DFT results

We ran r2SCAN+rVV10 on Pb₂S₆UY (#146) and found that its effective mass of electrons is 6.50 m_0.
When AsMgPd₂ (#62) is calculated with r2SCAN, the CIELAB lightness L* is 73, the color coordinate a* is 0.00, the b* value is -2 and the chroma (C*_ab) is 2.